Calculated properties

formula & space group & case & functional & remark & result \\
\hline
orthorhombic perovskite OsNaO$_3$ & - & - & r²SCAN & - & magnetic moment per atom 0.00 Bohr magnetons per atom \\
CuCr$_2$V & No. 67 & - & r²SCAN & - & E$_f$ 0.02 eV/atom \\
Mg$_2$LaAsS$_5$ & No. 9 & - & r²SCAN+rVV10 & - & E$_f$ -1.47 eV/atom \\
MnCrBO4 & Pnma & - & r²SCAN+U & the magnetic order is undecided & energetic preference for ferromagnetism over the lowest-lying alternative ordering -46 meV per magnetic atom \\
Fe$_2$SBr$_2$ & No. 36 & - & r²SCAN+rVV10 & - & E$_f$ -0.57 eV/atom \\
AlGe4N5 & Cmc21 & - & r²SCAN & - & calculated direct band gap 1.65 eV \\
V$_2$HfMg$_2$O$_6$ & No. 62 & - & r²SCAN+U & - & E$_f$ -2.88 eV/atom \\
SnInV$_4$Nb$_2$ & No. 38 & - & r²SCAN & - & magnetic moment per atom 0.00 Bohr magnetons per atom \\
Zn$_3$GeO$_5$ & No. 9 & - & r²SCAN & - & calculated energy gap 1.88 eV \\
ScMgCu4 & F-43m & (110) surface & r²SCAN & - & electron work function 4.15 eV \\
Ag$_2$FeMg & No. 139 & - & r²SCAN & - & magnetic moment per atom 0.71 Bohr magnetons per atom \\
Al$_8$Pd$_2$NiCoFe$_4$ & No. 156 & - & r²SCAN+rVV10 & - & volumetric mass density 5.83 g/cm^3; energy relative to the most stable decomposition products 77 meV/atom; cohesive energy of the solid 4.71 eV/atom; DOS at the Fermi level 0.55 per eV per atom \\
Ti2TaO6 & C2/m & - & r²SCAN+U & - & stabilisation energy of the lowest-energy order found (collinear or non-collinear) with respect to the candidate's own magnetic order 0.0 meV per magnetic atom; frozen-geometry noncollinear (NCL) energy gain 0.0 meV per magnetic atom; energy gain of noncollinear order over the lowest collinear state 0.0 meV per magnetic atom; noncoplanar stabilization energy relative to the most stable coplanar or collinear spin configuration 0.0 meV per magnetic atom; ΔE = E(FM) − E(lowest order, noncollinear included) 2 meV per magnetic atom; net magnetization μ₀M with unconstrained spin directions 0.00 T \\
Ru$_2$RhO$_6$ & No. 60 & - & r²SCAN & - & E$_f$ -1.08 eV/atom \\
NiMgBO$_4$ & No. 62 & - & HSE06 & the magnetic order is undecided & magnetic moment per atom 0.14 Bohr magnetons per atom \\
Cu$_2$BaO$_2$ & No. 141 & light: 405, lifetime: 1, gap: HSE06, bands: semilocal & AMSET (on r²SCAN's bands) & - & μ$_n$ in the cell 32.2 cm²/Vs; hole mobility μ$_p$ in the solar cell 4.0 cm²/Vs \\